Computed values

La₄MgIr (space group F-43m) | DFT-r2SCAN | N(EF) 0.82 per eV per atom
CoVO₄ (space group C2/m) | r2SCAN+U | density of states effective mass for electrons 11 m_e | conduction-band effective DOS at 300 K 8.8e+20 per cm³ | CB1–CB2 separation 0.00 eV | hole mass 3.8 m_e | hole density-of-states effective mass 9.2 m_e | effective density of states for holes at T = 300 K 7e+20 per cm³
La₆SbP₃S₂ (space group C2/m) | r2SCAN+rVV10 | real relative permittivity (n² − k²) at 633 nm 7.0 | imaginary permittivity ε″ at 633 nm 4.2
Rb₂Na₃ReO₆ (space group C2/m) | DFT-r2SCAN | density of states effective mass for electrons 3.5 m_e | conduction-band effective DOS at 300 K 1.7e+20 per cm³ | CB1–CB2 separation 0.29 eV | hole mass 9.7 m_e | hole density-of-states effective mass 16 m_e | effective density of states for holes at T = 300 K 1.6e+21 per cm³
NbCoNiPt (space group Pmmm) | DFT-r2SCAN | logarithmic derivative of the magnetic moment with respect to volume 5.73 | modulus of hydrostatic compression 221 GPa
Tl₂PuSe₃ (space group P2₁/m) | r2SCAN+rVV10 | average volume of thallium atoms by Bader partitioning 31.0 Å³ | average volume of plutonium atoms by Bader partitioning 20.5 Å³ | average volume of selenium atoms by Bader partitioning 32.6 Å³
CoAuSn₄ (space group P4/mmm) | DFT-r2SCAN | density of states at the Fermi level with spin-orbit coupling 0.41 per eV per atom
Y₂Sc (space group Cm) | DFT-r2SCAN | distance between the nearest yttrium and scandium atoms 3.40 Å | distance between nearest scandium atoms 3.44 Å | distance between nearest yttrium atoms 3.47 Å
Ca₂PBr (space group R-3m) | r2SCAN+rVV10 shifted to the HSE06 gap | long-wavelength refractive index 2.29 | clamped-ion dielectric permittivity ε(∞) 5.23 | refractive index n (λ = 589 nm) 2.49 | optical anisotropy Δn in the long-wavelength limit 0.039 | 589 nm birefringence 0.099 | direct absorption onset at α = 1 μm⁻¹ 2.65 eV
SnS (space group P4/m) | r2SCAN+rVV10 | Sn 5s electron count per atom (filled states) 1.8 | centroid of the occupied Sn 5s PDOS (E_VBM = 0) -5.75 eV | Sn 5p electron count per atom (filled states) 1.8 | S 3p electron count per atom (filled states) 4.6 | centroid of the occupied S 3p PDOS (E_VBM = 0) -3.07 eV
Fe₃Co₂Al₃ (space group R3m) | DFT-r2SCAN | bulk elastic modulus 164 GPa
Rb₄NiF₆ (space group R-3c) | r2SCAN+U | density of states effective mass for electrons 0.56 m_e | conduction-band effective DOS at 300 K 1e+19 per cm³ | energy difference from the first conduction band to the next with the same spin 0.08 eV | separation between the spin-up and spin-down conduction band minima 0.04 eV | hole density-of-states effective mass 19 m_e | effective density of states for holes at T = 300 K 2.1e+21 per cm³
PtSnSe (space group P2₁3), 119Sn Mössbauer resonance | DFT-r2SCAN | Sn isomer shift relative to CaSnO₃ or SnO₂ 1.99 mm/s | ΔEQ(Sn) -1.87 mm/s | EFG tensor eigenvalue Vzz for Sn 22.5 ×10²¹ V/m² | EFG asymmetry parameter η at the Sn site 0.00
FeU₂Se₅ (space group C2/c) | DFT-r2SCAN | calculated energy band gap 0.4 eV
CoZn₃ (space group I4/mmm) | DFT-r2SCAN | Co 3d projected DOS at the Fermi level (states/eV per Co atom) 0.32 | Zn 3d projected DOS at the Fermi level (states/eV per Zn atom) 0.003
MgSi(BO₃)₂ (space group R-3) | r2SCAN + SOC | spin splitting of the valence band 0.00 meV | linear spin-splitting coefficient for holes 0.00 eV Å | SOC-induced conduction-band spin splitting 0.00 meV | k-linear conduction-band spin-splitting coefficient 0.00 eV Å
RuPdGaAl (space group Pmmm) | DFT-r2SCAN | EFG tensor eigenvalue Vzz for Al 1.48 ×10²¹ V/m² | EFG asymmetry parameter η at the Al site 0.12 | abs(CQ) for Al 5.24 MHz | highest NQR transition frequency for Al 1.57 MHz
ErPd₂Si (space group Pnma) | DFT-r2SCAN | real relative permittivity (n² − k²) at 633 nm 3.7 | imaginary permittivity ε″ at 633 nm 23
KFeSiO4 (space group P63) | r2SCAN+U shifted to the HSE06 gap | direct absorption onset at α = 1 μm⁻¹ 4.63 eV | calculated optical absorption onset relative to Eg 0.01 eV | direct absorption onset at α = 10 μm⁻¹ 4.75 eV | direct optical absorption coefficient α at λ = 589 nm 0.00 per μm | ideal solar cell efficiency for a 0.5 μm thick absorber with direct absorption only 0.0 %
PrGa₂Al₂ (space group I4/mmm) | DFT-r2SCAN | Al 3p electron count per atom (filled states) 2.0 | occupied Al 3p band centre relative to EF -4.24 eV
LaZrSn (space group I4/mmm) | DFT-r2SCAN | La 5d electron count per atom (filled states) 2.1 | occupied La 5d band centre relative to EF -1.46 eV | La 4f electron count per atom (filled states) 0.1 | occupied La 4f band centre relative to EF -1.16 eV | Zr 4d electron count per atom (filled states) 2.9 | occupied Zr 4d band centre relative to EF -1.46 eV
LaMnGa₄ (space group Cmcm) | DFT-r2SCAN | La 5d projected DOS at the Fermi level (states/eV per La atom) 0.48 | La 4f projected DOS at the Fermi level (states/eV per La atom) 0.12 | Mn 3d projected DOS at the Fermi level (states/eV per Mn atom) 0.60 | Ga 4s projected DOS at the Fermi level (states/eV per Ga atom) 0.056 | Ga 4p projected DOS at the Fermi level (states/eV per Ga atom) 0.27
Bi10O12(SeO4)3 (space group C2) | DFT-r2SCAN | density of states effective mass for electrons 1.0 m_e | conduction-band effective DOS at 300 K 2.7e+19 per cm³ | CB1–CB2 separation 0.18 eV | hole mass 5.8 m_e | hole density-of-states effective mass 10 m_e | effective density of states for holes at T = 300 K 8.2e+20 per cm³
V₆Cr₅Rh (space group Immm) | DFT-r2SCAN | net spin moment 0.2 μ_B/atom